AsCdCs (P4/nmm), (100)-oriented surface, 11.5 Å slab by r2SCAN+rVV10 => ionization energy 3.03 eV
ordered In$_{0.6}$Ga$_{0.4}$As$_{0.4}$Sb$_{0.6}$ (R3m), (11-20)-oriented surface, 4.4 Å slab by hybrid DFT (HSE06) => ionization energy 5.32 eV
Ba$_2$Bi$_2$Mg (Cmc2$_1$), (110)-oriented surface, 19.2 Å slab by DFT (LDA) => ionization energy 2.49 eV
Hf$_3$N$_4$ (C2/m), (001)-oriented surface, 10.8 Å slab by DFT (r2SCAN) => ionization energy 5.45 eV
BRbS$_3$ (P2$_1$/c), (001)-oriented surface, 8.4 Å slab by DFT-PBEsol => ionization energy 4.77 eV
alpha-cristobalite BeF2 (P41212), (001) surface, 8.3 Å film by DFT (LDA) => ionization energy 9.67 eV
Al$_3$B$_5$N$_5$P$_3$ (Cm), two-dimensional (2D) nanosheet, 2 monolayers by optB88-vdW (remark: doubtful) => ionization energy 5.11 eV
HgNaPS$_4$ (I-4), (100)-oriented surface, 15.9 Å slab by DFT (LDA) (remark: doubtful: the cells may differ in a second way, such as a distortion that only some of them made, so their differences needn't come from the stated change) => ionization energy 5.46 eV
AuO (C2/c), (001)-oriented surface, 5.1 Å slab by DFT (r2SCAN) => ionization energy 6.32 eV
ordered In$_{0.2}$Ga$_{0.8}$As$_{0.2}$Sb$_{0.8}$ (Cm), (010)-oriented surface, 8.6 Å slab by hybrid DFT (HSE06) => ionization energy 4.97 eV
AlGaSe$_3$, neutral missing Se atom (next to 2 Al and 1 Ga) in a sheet, 60 atoms per supercell by DFT (LDA) (remark: doubtful) => ionization energy 5.78 eV
F$_2$NbS$_2$ (P-1), two-dimensional (2D) nanosheet, 2 monolayers by SG4 => ionization energy 5.32 eV
ordered In$_{0.25}$Ga$_{0.25}$Al$_{0.5}$N (C2/m), (010)-oriented surface, 7.5 Å slab by hybrid DFT (HSE06) => ionization energy 4.86 eV
HfPtSe$_8$Sn$_2$, two-dimensional (2D) nanosheet by DFT-PBEsol => ionization energy 5.58 eV
ordered MoS$_{1.25}$Se$_{0.5}$Te$_{0.25}$, two-dimensional (2D) nanosheet by SOGGA (remark: doubtful) => ionization energy 5.29 eV
Se$_2$Te, Cl replacing Se in a sheet, 1-in-24 replacement by DFT (r2SCAN) (remark: doubtful) => ionization energy 5.44 eV